monoclinic Sc5HfC4 (C2/m) was studied in r²SCAN, where its volume equals 15.5 Å³ per atom.
P42/mnm NiF2(100) on P42/mnm ZnF2(100) was studied in r2SCAN+rVV10 with HSE06 band edges, where its valence offset (film less substrate) equals 1.28 eV and its conduction offset (film less substrate) equals 1.11 eV.
Within a dielectric-dependent hybrid with spin–orbit coupling, LaGaxSc1−xO3 (x = 0.75)/K0.5Ag0.5Nb0.75Sb0.25O3 (substrate: K0.5Ag0.5TaO3(001)) (remark: this method failed a lab check: barrier for electrons) is found to have an electron barrier from the first layer into the second of -3.29 eV.
Within r2SCAN+rVV10 with HSE06 band edges, TiO2(100) (P42/mnm) on top of orthorhombic AlTaO4(010), lattice match 4 is found to have a valence offset (film less substrate) of 0.136 eV and a conduction offset (film less substrate) of -1.47 eV.
Within r2SCAN+rVV10, ε-ZnO2H2(001)/tetragonal SnO2(100) is found to have a work of separation of 1.70 J/m², a shortest distance across of 1.91 Å and an interface dipole of -0.724 eV.
Within r²SCAN, trigonal Sc2C (P-3m1) is found to have a bulk modulus of 82 GPa.
a SrFI/PdSe2 van der Waals heterostructure was studied in r2SCAN+rVV10 with HSE06 band edges, where its electron barrier from the lower sheet into the upper equals 1.89 eV.
Within r2SCAN+rVV10 with HSE06 band edges, hexagonal YSF(0001) on top of hexagonal In2Se3(10-10) is found to have a valence offset (film less substrate) of -0.969 eV and a conduction offset (film less substrate) of 0.699 eV.
Within r2SCAN+rVV10, cubic Fe(100)/tetragonal InGaSb2(001) [zincblende (100)] (remark: this method failed a lab check: work of separation) is found to have a work of separation of 1.99 J/m².
α-CaF2(111) contacted by tetragonal Ta2Ni(211) was studied in r2SCAN+rVV10 with HSE06 band edges (remark: this method failed a lab check: a barrier's change between two metals on one substrate), where its electron barrier equals 2.87 eV and its hole barrier equals 6.63 eV.
trigonal Sc2C(0001)/face-centered cubic Pt(111) was studied in r2SCAN+rVV10, where its work of separation equals 5.23 J/m², its shortest distance across equals 2.55 Å and its contact potential equals -1.44 eV.
trigonal Sb2Te(0001)/rhombohedral KLaO2(0001) was studied in r2SCAN+rVV10, where its shortest distance across equals 3.56 Å and its interface dipole equals 2.45 eV.
Sc6Sn2O (P-3m1) was studied in r²SCAN, where its volume equals 19.9 Å³ per atom.
Within r2SCAN+rVV10 with HSE06 band edges, monoclinic Ba3As14(001) contacted by cubic HfC(100) (remark: this method failed a lab check: a barrier's change between two metals on one substrate) is found to have an electron barrier of 0.452 eV and a hole barrier of 1.31 eV.
cubic CdTe(111)B on top of monoclinic Lu2SiO5(11-1) was studied in r2SCAN+rVV10 with HSE06 band edges, where its valence offset (film less substrate) equals 2.98 eV and its conduction offset (film less substrate) equals -2.25 eV.
Within r2SCAN+rVV10, orthorhombic CaSnO3(001)/cubic Si(100), lattice match 4 is found to have a work of separation of 2.21 J/m², a shortest distance across of 1.68 Å and an interface dipole of -1.20 eV.
the AuIn2(111)/MoSe2 monolayer junction was studied in r2SCAN+rVV10 with HSE06 band edges (remark: this method failed a lab check: a barrier's change between two contacts, against spectra), where its electron barrier equals 0.639 eV and its hole barrier equals 1.17 eV.
face-centered cubic Al(110)/monoclinic AlGa3N4(010) [wurtzite (11-20)] was studied in r2SCAN+rVV10 (remark: this method failed a lab check: work of separation), where its work of separation equals 1.90 J/m².
Within r2SCAN+rVV10, Im-3m Nb(100) on P63/mcm Nb5N6(10-10) is found to have a work of separation of 4.35 J/m², a shortest distance across of 2.07 Å and a contact potential of 0.0372 eV.
the NiAl(110)/corundum-structured Al2O3(0001) interface was studied in r2SCAN+rVV10, where its spacing equals 1.94 Å.
Within r2SCAN+rVV10 with HSE06 band edges, R-3m Bi2GeTe4(0001) on C2/m As2Te3(001) is found to have a valence offset (film less substrate) of -0.369 eV and a conduction offset (film less substrate) of -0.691 eV.
cubic ScSb(100)/cubic GaN(110) was studied in r2SCAN+rVV10, where its shortest distance across equals 2.14 Å and its interface dipole equals -0.138 eV.
Within r2SCAN+rVV10 with HSE06 band edges, Pm-3m LaMg(111) on Fm-3m HfO2(111) (remark: this method failed a lab check: a barrier's change between two metals on one substrate) is found to have an electron barrier of 1.08 eV and a hole barrier of 4.35 eV.
Within r2SCAN+rVV10, tetragonal AlGaAs2(001) [zincblende (100)]/tetragonal Cu2CdSnS4(001) is found to have a work of separation of 1.20 J/m², a shortest distance across of 2.34 Å and an interface dipole of 0.615 eV.
Within r2SCAN+rVV10, cubic RbI(110)/bixbyite Lu2O3(110) is found to have a work of separation of 0.505 J/m², a shortest distance across of 2.69 Å and an interface dipole of 0.0315 eV.
Within a dielectric-dependent hybrid with spin–orbit coupling, Ba0.5Pb0.5TiO3/NaTaO3 on SrTiO3(001) is found to have a hole barrier from the first layer into the second of 1.39 eV, a calculated first layer's gap of 2.46 eV and a calculated second layer's gap of 4.45 eV.
orthorhombic Ir2Si (Pnma) was studied in r²SCAN, where its density equals 16.98 g/cm³, its energy above competing phases equals 75 meV/atom, its cohesive energy equals 6.80 eV/atom and its states at Fermi level equals 0.45 per eV per atom. Experiment gives it a density of 17.066 g/cm³ (X-ray).
rhombohedral CuGaO2(01-12)/zinc-blende BN(110) was studied in r2SCAN+rVV10, where its work of separation equals 0.736 J/m², its shortest distance across equals 1.47 Å and its interface dipole equals -0.413 eV.
trigonal SrGeTeO6(11-20)/trigonal CaMg2N2(0001), lattice match 2 was studied in r2SCAN+rVV10, where its work of separation equals 1.56 J/m², its shortest distance across equals 1.91 Å and its interface dipole equals 2.67 eV.
a PtSeTe/WSi2N4 van der Waals heterostructure was studied in r2SCAN+rVV10 with HSE06 band edges, where its electron barrier from the lower sheet into the upper equals -0.661 eV.
Within r2SCAN+rVV10, orthorhombic AlO2H(100)/t-ZrO2(100) is found to have a work of separation of 1.26 J/m², a shortest distance across of 0.972 Å and an interface dipole of 0.250 eV.
Within r2SCAN+rVV10 with HSE06 band edges, cubic Ar(111) contacted by rock-salt NbN(100) (remark: this method failed a lab check: a barrier's change between two metals on one substrate) is found to have an electron barrier of 2.12 eV and a hole barrier of 8.29 eV.